Compound; Symmetry; Theory; Result
MnIn3Br5; I4/mcm; r2SCAN+U+rVV10; "⟨q_Bader⟩(Mn) 1.30 e; ⟨q_Bader⟩(In) 0.74 e; ⟨q_Bader⟩(Br) -0.70 e"
BaRhIn; P213; r²SCAN; "⟨q_Bader⟩(Ba) 1.22 e; ⟨q_Bader⟩(Rh) -1.20 e; ⟨q_Bader⟩(In) -0.02 e"
BaPdSn; P2_1/c; r²SCAN; "⟨q_Bader⟩(Ba) 1.25 e; ⟨q_Bader⟩(Pd) -0.92 e; ⟨q_Bader⟩(Sn) -0.33 e"
TiCu6Zn5; Cmmm; r²SCAN; "⟨q_Bader⟩(Ti) 1.35 e; ⟨q_Bader⟩(Cu) -0.33 e; ⟨q_Bader⟩(Zn) 0.12 e"
DyAl3Cl12; P3_112; r2SCAN+rVV10; "⟨q_Bader⟩(Dy) 2.14 e; ⟨q_Bader⟩(Al) 2.46 e; ⟨q_Bader⟩(Cl) -0.79 e"
YPdAsO; P4/nmm; r²SCAN; "⟨q_Bader⟩(Y) 2.13 e; ⟨q_Bader⟩(Pd) -0.27 e; ⟨q_Bader⟩(As) -0.43 e; ⟨q_Bader⟩(O) -1.43 e"
RhAl2; I4/mmm; r²SCAN; "⟨q_Bader⟩(Rh) -2.98 e; ⟨q_Bader⟩(Al) 1.49 e"
Au8In2Si; Cm; r²SCAN; "⟨q_Bader⟩(Au) -0.36 e; ⟨q_Bader⟩(In) 0.86 e; ⟨q_Bader⟩(Si) 1.14 e"
Sr3In2Sn2; Immm; r²SCAN; "⟨q_Bader⟩(Sr) 1.36 e; ⟨q_Bader⟩(In) -0.66 e; ⟨q_Bader⟩(Sn) -1.38 e"
Ta2CuZn3; P6_3/mmc; r²SCAN; "⟨q_Bader⟩(Ta) 0.66 e; ⟨q_Bader⟩(Cu) -0.52 e; ⟨q_Bader⟩(Zn) -0.27 e"
Tl2U3OsO12; Cm; r²SCAN; "⟨q_Bader⟩(Tl) 0.84 e; ⟨q_Bader⟩(U) 2.98 e; ⟨q_Bader⟩(Os) 2.49 e; ⟨q_Bader⟩(O) -1.09 e"
SrCaRhSi; R3m; r2SCAN+rVV10; "⟨q_Bader⟩(Sr) 1.06 e; ⟨q_Bader⟩(Ca) 0.88 e; ⟨q_Bader⟩(Rh) -1.74 e; ⟨q_Bader⟩(Si) -0.20 e"
CrAu14Al; Amm2; r²SCAN; "⟨q_Bader⟩(Cr) 1.02 e; ⟨q_Bader⟩(Au) -0.21 e; ⟨q_Bader⟩(Al) 1.97 e"
VSe; P63/mmc; r²SCAN; "⟨q_Bader⟩(V) 1.20 e; ⟨q_Bader⟩(Se) -1.20 e"
Ta2MoS6; Cm; r2SCAN+rVV10; "⟨q_Bader⟩(Ta) 1.88 e; ⟨q_Bader⟩(Mo) 1.29 e; ⟨q_Bader⟩(S) -0.84 e"
NbRh3Ga2; P4/mmm; r²SCAN; "⟨q_Bader⟩(Nb) 1.13 e; ⟨q_Bader⟩(Rh) -0.80 e; ⟨q_Bader⟩(Ga) 0.64 e"
Ba6Au2NS; P2_1/c; r2SCAN+rVV10; "⟨q_Bader⟩(Ba) 1.13 e; ⟨q_Bader⟩(Au) -1.71 e; ⟨q_Bader⟩(N) -1.87 e; ⟨q_Bader⟩(S) -1.50 e"
C10H16CaCuO10; P-1; r2SCAN+rVV10; "⟨q_Bader⟩(Ca) 1.69 e; ⟨q_Bader⟩(Cu) 1.21 e; ⟨q_Bader⟩(H) 0.18 e; ⟨q_Bader⟩(C) 0.68 e; ⟨q_Bader⟩(O) -1.25 e"
SmSnF7; P2_1/c; r²SCAN; "⟨q_Bader⟩(Sm) 2.45 e; ⟨q_Bader⟩(Sn) 2.88 e; ⟨q_Bader⟩(F) -0.76 e"
DyRhZn; Pnma; r²SCAN; "⟨q_Bader⟩(Dy) 1.52 e; ⟨q_Bader⟩(Rh) -1.44 e; ⟨q_Bader⟩(Zn) -0.08 e"
SrP3N6H; P2_1/c; r²SCAN; "⟨q_Bader⟩(Sr) 1.64 e; ⟨q_Bader⟩(P) 3.65 e; ⟨q_Bader⟩(N) -2.18 e; ⟨q_Bader⟩(H) 0.47 e"
La8AuGa2; C2/m; r²SCAN; "⟨q_Bader⟩(La) 0.70 e; ⟨q_Bader⟩(Au) -2.05 e; ⟨q_Bader⟩(Ga) -1.78 e"
Sr6Au2Ga; Fmmm; r2SCAN+rVV10; "⟨q_Bader⟩(Sr) 1.03 e; ⟨q_Bader⟩(Au) -2.09 e; ⟨q_Bader⟩(Ga) -1.97 e"
NaTl5Cl6; C2/m; r2SCAN+rVV10; "⟨q_Bader⟩(Na) 0.89 e; ⟨q_Bader⟩(Tl) 0.72 e; ⟨q_Bader⟩(Cl) -0.75 e"
CsK2PbCl5; Immm; r2SCAN+rVV10; "⟨q_Bader⟩(Cs) 0.90 e; ⟨q_Bader⟩(K) 0.87 e; ⟨q_Bader⟩(Pb) 1.29 e; ⟨q_Bader⟩(Cl) -0.79 e"
MgBrCl; C2/m; r2SCAN+rVV10; "⟨q_Bader⟩(Mg) 1.73 e; ⟨q_Bader⟩(Br) -0.84 e; ⟨q_Bader⟩(Cl) -0.88 e"
AgGaCr4Se8; F-43m; r²SCAN; "⟨q_Bader⟩(Ag) 0.35 e; ⟨q_Bader⟩(Ga) 1.09 e; ⟨q_Bader⟩(Cr) 1.26 e; ⟨q_Bader⟩(Se) -0.81 e"
SiO2; Imma; r²SCAN; "⟨q_Bader⟩(Si) 3.38 e; ⟨q_Bader⟩(O) -1.69 e"
TcOF2; Pnna; r²SCAN; "⟨q_Bader⟩(Tc) 2.22 e; ⟨q_Bader⟩(O) -0.90 e; ⟨q_Bader⟩(F) -0.66 e"
MgCu4ZnGa2; P4/mmm; r²SCAN; "⟨q_Bader⟩(Mg) 1.60 e; ⟨q_Bader⟩(Cu) -0.41 e; ⟨q_Bader⟩(Zn) 0.27 e; ⟨q_Bader⟩(Ga) -0.12 e"
Sc2GeTe; R-3m; r²SCAN; "⟨q_Bader⟩(Sc) 1.60 e; ⟨q_Bader⟩(Ge) -1.91 e; ⟨q_Bader⟩(Te) -1.30 e"
Sr2Pd5P2; P4/mmm; r²SCAN; "⟨q_Bader⟩(Sr) 1.35 e; ⟨q_Bader⟩(Pd) -0.39 e; ⟨q_Bader⟩(P) -0.37 e"